SiH3SiH2 adsorbed on Si-terminated Mo3Si(110) precovered with 14.8 F per nm², 1.35 nm² cell
functional: RPBE//rev-vdW-DF2
remark: the same calculation in rev-vdW-DF2 missed its lab check on clean surfaces; the surface itself rearranges; the layer rearranges into a higher form than its reference, and a lower one may exist; the layer has a lower arrangement that the search missed; may include a further rebuilding of the surface
formation energy (reference species: SiH4(g), H2(g)): 0.98 eV

AlH(CH3)_ad on the mixed Al–Rh termination of RhAl(110) already covered by Rh adatoms at an areal density of 15.8 nm⁻², slab cell with a surface area of 1.01 nm²
functional: optB88-vdW//rev-vdW-DF2
remark: the same calculation in rev-vdW-DF2 missed its lab check on clean surfaces; a bond is so stretched that an adsorbate may be little more than its pieces; a pose with a barely broken bond is lower; an adsorbed state may be short-lived
E_f relative to Al(s) and CH4(g): -1.98 eV
change in adsorbate binding energy from the clean surface (positive = weakened, negative = strengthened): -0.58 eV

adsorbed cyclo-C(O)CHCHCHCHCH on the (100) surface of rhodium
functional: optB88-vdW//rev-vdW-DF2
remark: the same calculation in rev-vdW-DF2 missed its lab check
ΔE_f (vs. H2O(g), CH4(g), H2(g)): 4.50 eV

S_O near the a-SiO2/monolayer MoS2 interface, 7.0 Å into the amorphous SiO2 from interface 2, at a site bonded to 2 Si, Fermi level at the VBM of monolayer MoS2, against orthorhombic S8 and O2 molecules
functional: r²SCAN+rVV10
remark: one site in one model; not checked against measurements
formation energy for a defect charge of 0: 3.42 eV

Ta(CH3O)5(NH2) adsorbate on an ε-TaN(10-11) slab with N termination
functional: rev-vdW-DF2
remark: this method missed its lab check; some starts fell apart, so it may be short-lived
formation energy w.r.t. Ta(s) + CH4(g) + H2O(g) + NH3(g) + H2(g): -2.49 eV

O interstitial in amorphous InGaZnO4 (cooling rate 270 K/ps), at a site where it rests at charge 0 as a peroxide ion, with O bonded to Zn at 2.01 Å, Zn at 2.05 Å, In at 2.34 Å, and O bonded to Zn at 2.06 Å, Ga at 2.14 Å, Fermi level at the conduction band minimum, against ½O2
functional: DD-PBE0
remark: a learned potential made the glass; not checked against measurements, and a related check on crystals missed; a single hole may be bound too weakly; one site in one model; a lower form of another sort isn't counted
energy of formation for charge state -1: -0.12 eV

cyclo[CH(SiI2)CHCHCHCH] on Sc/Si-terminated (010)-oriented ScSi (axes chosen so that c < a < b)
functional: optB88-vdW//rev-vdW-DF2
remark: the same calculation in rev-vdW-DF2 missed its lab check; some starts fell apart, so it may be short-lived
formation energy relative to HI(g), SiH4(g), CH4(g) and H2(g): 1.36 eV

CHOH adsorbed on Ru(0001) precovered with 9.8 O per nm², 1.02 nm² cell
functional: r²SCAN+rVV10//rev-vdW-DF2
remark: the same calculation in rev-vdW-DF2 missed its lab check on clean surfaces
ΔE_f (vs. CH4(g), H2O(g), H2(g)): 1.41 eV

atomic nitrogen adsorbed on the Mo(110) surface at a cyclopentadienyl precoverage of 2.3 nm⁻², slab cell with a surface area of 1.75 nm²
functional: RPBE//rev-vdW-DF2
remark: the same calculation in rev-vdW-DF2 missed its lab check on clean surfaces
formation energy (reference species: NH3(g), H2(g)): -0.56 eV

Pt(CH3)(cod) adsorbed on Pt(111), cod: 1,5-cyclooctadiene
functional: RPBE//rev-vdW-DF2
remark: the same calculation in rev-vdW-DF2 missed its lab check
formation energy w.r.t. Pt(s) + CH4(g) + H2(g): 10.20 eV

hydrogen interstitial (H_i) in amorphous In-Mg oxide with In:Mg = 5:1, averaged over 5 sites with the hydroxyl O coordinated by 1 In and 2 Mg, E_F at the CBM, referenced to ½H2
functional: HSE06
remark: a learned potential made the glass; not checked against measurements
energy of formation for charge state +1: -1.20 eV

interstitial H near the interface of SiO2 on Si(001) (model 3), 1.3 Å into the amorphous SiO2 from interface 1, bonded to 1 Si at charge +1, bonded to 1 Si at charge -1, Fermi level at the VBM of Si, against H2 molecules
functional: HISS
remark: one site in one model; its rebonding leaves an atom further out short of a bond; the H stays a proton, with its electrons on the stack's own atoms; not checked against measurements
formation energy for a defect charge of 0: 1.05 eV